First-principles data

Ag3Cd5Ga9Te20 (R3) by r2SCAN+rVV10 -> shear modulus G 13 GPa, modulus of elasticity 33 GPa
TlBiW2O8 (C2/c) by r2SCAN+rVV10 -> shear modulus G 39 GPa, modulus of elasticity 103 GPa
AgMg2ScSe4 (Cmmm) by r2SCAN+rVV10 -> shear modulus G 35 GPa, modulus of elasticity 90 GPa
La2Al3O6N (P-42_1m) by r2SCAN -> shear modulus G 59 GPa, modulus of elasticity 155 GPa
CdIn2SnP4 (I-4) by r2SCAN -> shear modulus G 33 GPa, modulus of elasticity 85 GPa
FeTa2O6 (iron(II) tantalate) (P4_2/mnm) by r2SCAN+U -> shear modulus G 88 GPa, modulus of elasticity 231 GPa
NiPtO3 (R-3) by r2SCAN -> shear modulus G 80 GPa, modulus of elasticity 212 GPa
LiCo4GaO8 (R-3m) by r2SCAN+U -> shear modulus G 97 GPa, modulus of elasticity 250 GPa
CaTi2Ge2O9 (R-3c) by PBEsol -> shear modulus G 58 GPa, modulus of elasticity 152 GPa
CoGe (P-62m) by r2SCAN -> shear modulus G 100 GPa, modulus of elasticity 253 GPa
Cs2RbSrSiS4Br (P2_1/c) by r2SCAN -> shear modulus G 9 GPa, modulus of elasticity 23 GPa
beta-lithium aluminide (Fd-3m) by r2SCAN -> shear modulus G 40 GPa, modulus of elasticity 94 GPa
Ca2PtInGaAs3 (P-3m1) by r2SCAN+rVV10 -> shear modulus G 32 GPa, modulus of elasticity 84 GPa
Hg2ZnS3 (Imm2) by r2SCAN+rVV10 -> shear modulus G 19 GPa, modulus of elasticity 51 GPa
CdBi6 (R-3) by r2SCAN+rVV10 -> shear modulus G 16 GPa, modulus of elasticity 44 GPa
Ag3CuI4 (P-43m) by r2SCAN+rVV10 -> shear modulus G 5 GPa, modulus of elasticity 16 GPa